DFT results

the aqueous cleavage of the Si-H bond of Si(GeH3)(SiH3)2-H (a cluster model of SiGe) by HF2⁻, 3 further explicit waters, etchant at 1 mol/L, an alternative to the lowest path found, associative path by r2SCAN-D4/SMD//B3LYP-D4 (remark: this method missed its lab check) => Gibbs free energy barrier at 25 °C (largest rise from the reactants or any preceding minimum) 89.2 kJ mol⁻¹
low-density amorphous structure of InGaZnO₄ at 4.75 grams per cubic centimetre, O atom (bonded to 2 In, 1 Ga and 1 Zn; 2.52 Å from the defect) at an O vacancy holding two H (charge 0; as two H on metals; the missing O was bonded to 2 In and 1 Ga; nearest metals Ga at 1.7 Å, In at 2.0 Å, In at 2.4 Å, Ga at 3.3 Å and Zn at 3.8 Å) by DFT (r2SCAN) (remark: such values missed their lab check; a learned potential made the glass) => ¹⁷O C_Q 4.23 MHz, η_Q 0.17
Y–Ce co-doped polar o-phase ZrO₂ (Pca2_1) with Y on 6.25% and Ce on 3.12% of cation sites, compensated by vacancies on 1.56% of O sites, stress-free, one quasi-random Zr29Y2CeO63 cell by r2SCAN+rVV10 (remark: not checked against measurements) => mean optical dielectric constant 5.03
CHCH₂OH on Ir(111) by r2SCAN+rVV10//rev-vdW-DF2 (remark: the same calculation in rev-vdW-DF2 missed its lab check) => formation energy taking CH₄(g), H₂O(g) and H₂(g) as reference states 1.54 eV
H-covered Ge(001)-2×1, with its top layer of Si, band of the antisymmetric stretch of H bonded to two Si (one mode per cell) at the reacting site after the step H* + H* → H2(g) (with both atoms from the first of two neighbouring top atoms that aren't dimerised (SiH-H and SiH-H); each site atom also has an outer H), 2.6 nm² cell by r2SCAN+rVV10 (remark: not checked against measurements; this method's intensities are noisy on Si and Ge, and weak ones by twofold or more; the product may have lower forms) => IR intensity per cell with the field normal to the surface 2.0 km/mol
sulfur incorporated at one Si lattice site 1.9 Å beneath the NbSi₂(101̄2) surface (Si-terminated) by r2SCAN+rVV10 on rescaled rev-vdW-DF2 geometries (remark: the same calculation in rev-vdW-DF2 missed its lab check on pure metals) => E_sub (S from H₂S(g) − H₂(g), Si to Si(s)) 0.08 eV, segregation energy E_seg with respect to the same type of site at a depth of 4.1 Å (negative if this site is favoured) -0.32 eV
the gas-phase dissociative electron attachment e⁻ + SnMe3(vinyl) → SnMe2(vinyl)⁻ + CH3 by B2GP-PLYP-D3(BJ)//ωB97X-D3(BJ) (remark: not checked against measurements) => reaction threshold energy from thermochemistry at 0 K 1.20 eV
hexagonal zinc oxide in P6₃mc, In replacing Zn at a mixed edge–screw threading dislocation with an a+c Burgers vector, Burgers vector 1/3⟨11-23⟩, line along [0001], glide plane (1-100), lowest core structure found, one defect per 10.4 Å of line by DFT (r2SCAN) (remark: this method missed its lab check in Si; may not be converged with the cell's size) => E_b to the dislocation (q = +1, E_b > 0 attractive) 0.73 eV
a-GaZnO (Ga:Zn = 1:5), Ga atom (neighbours O at 1.81, 1.83, 1.88 and 1.92 Å; nearest metal Zn at 3.16 Å; 4.95 Å from the defect) at an O vacancy (charge +1; the missing O was bonded to 1 Ga and 3 Zn; nearest metals Zn at 1.4 Å, Zn at 2.1 Å, Zn at 2.2 Å, Ga at 2.3 Å and Zn at 3.4 Å) by HSE06 on r2SCAN geometries (remark: not checked against measurements; a learned potential made the glass; this method's Ga and In couplings were 30 to 70% too small in two measured radicals; the isotropic part lacks core polarization; this form is never the stable one in HSE06) => isotropic hyperfine parameter for ⁶⁹Ga 41.5 MHz, principal value of A(⁶⁹Ga) with the smallest magnitude 39.1 MHz, principal ⁶⁹Ga hyperfine coupling constant of intermediate magnitude 39.3 MHz, gallium-69 principal hyperfine parameter A of largest magnitude 46.0 MHz
thermal ALD of RhSi on Si-terminated MnP-type RhSi(011) (axes b < a < c) from Rh(acac)3, then Si3H8, doses: 10 Pa for 2 s then 100 Pa for 10 s, with 5 s purges, acac: acetylacetonate by a mean-field microkinetic model on rev-vdW-DF2 (worse than guessing on published processes) (remark: this model missed its lab check; growth from the precursor alone may be false; the model has no sink for the precursor's carbon, so any that stays limits growth; self-limited growth, with solid SiO2 favoured) => net Rh gain per ALD cycle at a substrate temperature of 400 °C 2.8 atoms/nm², net Si gain per ALD cycle at a substrate temperature of 400 °C 3.7 atoms/nm²
beta-silicon carbide, interstitial germanium diffusion, path: the lowest for long-range travel, charge 0 by DD-r2SCAN (remark: a rival form or path lies close; not checked against measurements) => volume of migration, defined as +∂E_m/∂p -4.8 Å3, strain derivative of the migration barrier for biaxial strain in the (001) plane (tensile positive), minimum over orientations 73 meV/%, biaxial strain sensitivity of the activation energy for migration, (001) plane, tension positive, signed maximum over orientations 137 meV/%, smallest signed change in migration barrier per unit tensile strain over all orientations, uniaxial stress along [110] -96 meV/%, upper limit over orientations of the slope of hopping barrier versus tensile strain, uniaxial loading along [110] 176 meV/%
single gas-phase pair of neutral F and Si atoms, lowest electronic state found by scalar-relativistic r2SCAN => energy of the highest occupied orbital at an internuclear distance of 1.4 Å -3.76 eV